First-principles data

One CO2 molecule in organosilicate glass (SiCOH) with CH3/Si = 2/3 (Si27C18O45H54 model) (at one cell's lowest site, centred 2.54 Å from the nearest atom of the undisturbed glass, closest contact O to H 2.63 Å) was studied in rev-vdW-DF2 on r2SCAN+rVV10 geometries (remark: not checked against measurements; the glass is a bond-switching model), where its solution energy (from the free gas, negative if bound) equals -0.42 eV. the loss of one H atom from adsorbed CCHCCH2O to the Ru(10-11) surface, leaving CCHCCHO* and H* was studied in harmonic transition-state theory on optB88-vdW//rev-vdW-DF2 (remark: the same calculation in rev-vdW-DF2 missed its lab check on barriers), where its log10 of the forward rate constant in s⁻¹ (200 °C) equals 9.2, its log10 of the forward rate constant in s⁻¹ (300 °C) equals 9.9, its log10 of the forward rate constant in s⁻¹ (400 °C) equals 10.5 and its log10 of the backward rate constant in s⁻¹ (300 °C, per site at unit coverages) equals 5.1. Within scalar-relativistic MP2, an isolated system of one neutral potassium atom and one neutral osmium atom (lowest electronic state found, relative to the separate atoms) (remark: not checked against measurements; lacks spin-orbit coupling, which matters here) is found to have an interaction energy (1.6 Å apart) of 8.667 eV, an interaction energy (1.8 Å apart) of 3.426 eV, an interaction energy (2 Å apart) of 1.467 eV, an interaction energy (2.2 Å apart) of 0.204 eV and an interaction energy (2.4 Å apart) of -0.532 eV. Within r2SCAN+rVV10, a surface Co atom (bonded to 9 Co, and to F of the adsorbate; 0.1 Å above the adsorbate-free surface's top heavy atom; one of 5 alike) beside the adsorbed product of the step MoF6 → MoF5* + F* on clean Co(0001) (coverage 1.19 per nm²) (remark: the product may have lower forms) is found to have a shortest bond length Co-Co of 2.43 Å, a longest bond length Co-Co of 2.53 Å and a bond length Co-F (to the adsorbate) of 2.06 Å. The ligand transfer F* + Ga(NMe2)3 → NMe2* + GaF(NMe2)2, which hands NMe2 to a top Hf atom (originally bonded to 6 F) on HfF4(100) (1.52 nm² cell) was studied in HSE06-D3(BJ)//r2SCAN+rVV10 (remark: r2SCAN+rVV10 missed its lab check on barriers; a higher saddle may lie on the way; a lower path may exist), where its activation barrier (from the adsorbed state) equals 0.85 eV, its transition-state energy (relative to the separated reactants) equals -1.60 eV, its reverse barrier (from the adsorbed products) equals 0.30 eV and its overall barrier (largest rise from any state to a later one, desorption included) equals 2.39 eV. interstitial H in amorphous In-Ga-O with an In/Ga atomic ratio of 1/1 was studied in hybrid DFT (HSE06) (remark: a learned potential made the glass; not checked against measurements; leaves out levels buried in the valence band; some of its traps are shallow in r2SCAN, and may ionise in a larger cell), where its standard deviation over sites of the filled Kohn-Sham defect level (charge -1, as a hydroxyl beside two trapped electrons) equals 0.40 eV. Within RPBE//r2SCAN+rVV10, the reaction SbH3(g) → SbH2* + H* (dissociative adsorption) at two bonded surface atoms (bare Ge and bare Ge) on otherwise H-covered Ge(110) (1.36 nm² cell) (remark: r2SCAN+rVV10 missed its lab check on barriers) is found to have an activation barrier (from the adsorbed state) of 0.59 eV, a transition-state energy (relative to the separated reactants) of 0.58 eV and a reverse barrier of 1.75 eV. gaseous GaS⁻ (singlet, anion of: gallium monosulfide) was studied in ωB97X-D3(BJ), where its Hirshfeld charge on the Ga atom equals -0.26 e and its Hirshfeld charge on the S atom equals -0.74 e. Within DFT (r2SCAN), a free-standing 3.92 nm thick (111) film of Cu [Fm-3m] (19 atomic layers, 300 K, current along [1-21]) (remark: not checked against measurements) is found to have a ballistic conductance per width (Fermi level shifted by -0.2 eV) of 54.0 G₀/nm, a ballistic conductance per width (Fermi level shifted by -0.1 eV) of 54.4 G₀/nm, a ballistic conductance per width (Fermi level shifted by +0.1 eV) of 55.0 G₀/nm and a ballistic conductance per width (Fermi level shifted by +0.2 eV) of 55.0 G₀/nm. Within RPBE//rev-vdW-DF2, the reaction CHCHCH* → C2H2* + CH* on Si-terminated PtSi(011) (axes b < a < c) (remark: the surface itself rearranges) is found to have an activation barrier from the adsorbed reactant of 2.57 eV. Within DFT-PBEsol, Ga0.75Sc0.25N in the layered hexagonal phase constrained flat, with anion-site O at 12.5% and compensating cation vacancies at 4.17% of cation sites (stress-free, one quasi-random Ga34Sc12N42O6 cell) (remark: not checked against measurements) is found to have an energy relative to the wurtzite phase of 219.8 meV per formula unit. Within r2SCAN+rVV10, the reaction BH3(g) → BH2* + H* (dissociative adsorption) at two neighbouring atoms of a step's edge (bare C and bare C) on otherwise hydrogen-terminated 4H-SiC(0001) surface with steps one bilayer high (2.62 nm² cell) is found to have a zero-point correction to the activation barrier (from the adsorbed state) of -0.06 eV, a zero-point correction to the transition-state energy (relative to the separated reactants) of -0.01 eV, a zero-point correction to the adsorption energy before reaction of 0.05 eV and a zero-point correction to the reaction energy (from the separated reactants to the product) of 0.22 eV.